Computed values

Compound, Space group, Functional, "Near-Fermi-level density of states (DOS, window half-width ≈ 0.2 eV) [states/eV per atom]", Fermi-surface average of v_F [10⁵ m/s], Spin polarisation of the electronic states near the Fermi level [%], G_H [GPa], Modulus of elasticity (Hill average) [GPa], Single-crystal elastic constant C11 [GPa]
tetragonal FeRh2Ge, I4/mmm, r²SCAN, 0.294, 5.967, -14.52, 80.10, 214.4, 287.5